| formula | symmetry | case | method | bulk modulus B0 [GPa] |
|---|---|---|---|---|
| Ag3Cd2SbO6 | C2/m, no. 12 | - | PBEsol | 109 |
| Sc4AuCu2Zn | R-3m, no. 166 | - | PBEsol | 99 |
| Hg3Zn3Se4Te2 | Cm | - | Stillinger-Weber (force field) | 58 |
| Pd7Cd | Fm-3m | - | PBEsol | 186 |
| Ti3Ge | Pm-3n, no. 223 | - | MACE-MPA-0 (machine-learned potential) | 147 |
| Sr5Pd | P4/mmm, no. 123 | - | PBEsol | 18 |
| NbCd3 | Pm-3m | - | r2SCAN | 105 |
| ScAg5As | P4/mmm | on the lattice of ScPd5As | r2SCAN | 205 |
| Ta6W5Ru | Immm | - | PBEsol | 267 |
| TaNbCo4Mo2 | P-4m2, no. 115 | - | PET-OMat-S (machine-learned potential) | 195 |
| Al4N3P | Amm2, no. 38 | - | PBEsol | 149 |
| BaAu4Bi4 | I4/m | - | PBEsol | 49 |